Simulation summary

Sc₃YGaN₅ in Cm by PET-OMat-S (machine-learned potential) -> modulus of rigidity (Hill average) 82.11 GPa, polycrystalline Young's modulus (Hill) 211.7 GPa, ν_H 0.289, longitudinal wave speed c_L in a polycrystal 7.406 km s⁻¹, v_t (polycrystal) 4.033 km s⁻¹, Debye temperature Θ_D from the average sound velocity 585.7 K
B2 TiZn in Pm-3m by PBE -> modulus of rigidity (Hill average) 43.47 GPa, polycrystalline Young's modulus (Hill) 115.1 GPa, elastic stiffness constant C11 125.3 GPa, elastic stiffness constant C12 100.5 GPa, elastic stiffness constant C44 93.66 GPa, ν_H 0.324
Fe₂CoNi in Pmm2 by EAM (force field) -> modulus of rigidity (Hill average) 46.14 GPa, polycrystalline Young's modulus (Hill) 124.8 GPa, ν_H 0.352, longitudinal wave speed c_L in a polycrystal 4.912 km s⁻¹, v_t (polycrystal) 2.347 km s⁻¹, Debye temperature Θ_D from the average sound velocity 349.5 K
SnSi₇ in P-43m by GFN1-xTB (tight binding) -> modulus of rigidity (Hill average) 39.38 GPa, polycrystalline Young's modulus (Hill) 102.4 GPa, elastic stiffness constant C11 124.4 GPa, elastic stiffness constant C12 65.60 GPa, elastic stiffness constant C44 47.90 GPa, ν_H 0.300